According to r2SCAN, the (110) surface of vanadium dioxide(R) (slab: large) has an adsorption energy of CO by r2SCAN of -0.35 eV.
According to r2SCAN+rVV10, thallium(I) tungstate [P-1] has a density of 8.39 g/cm³, an energy above competing phases of -6 meV/atom and a cohesive energy of 5.23 eV/atom. Experimentally, Tl2WO4 (hexagonal) has a density of 7.854 g/cm³.
According to r2SCAN, GaAl2GeSiAs3 (11-20) [R3m] has a surface energy of 1.0 J/m².
According to PBEsol, Ba3Th3MoSb2 [P-62m] has a formation energy of -0.3 eV per atom.
At the r2SCAN level, the neutral point defect Va_O in monoclinic zinc tungstate shows a change of the net moment by a vacancy of 0.00 μB.
At the PET-MAD corrected by r2SCAN, by classical dynamics level, Ba7Bi2V6O25 [P1] (element: O, temperature: 1200, vacancies: 2) shows a log10 of O's tracer diffusion coefficient (or its upper limit) at 1200 K with 2% of its sites empty, in dynamics under a potential corrected by DFT of -6.42 cm²/s, a log ionic conductivity of O (or its upper limit) at 1200 K with 2% of its sites empty of -0.86 log₁₀ of S/cm and an activation energy of O's diffusion with 2% of its sites empty, in dynamics under a potential corrected by DFT of 0.56 eV.
According to r2SCAN, ordered Hg0.5Zn0.5O [R-3m] has a formation energy of -1.0 eV per atom.
At the r2SCAN level, LuNiGe [Pnma] shows a shear modulus of 69 GPa and a Young's modulus of 175 GPa.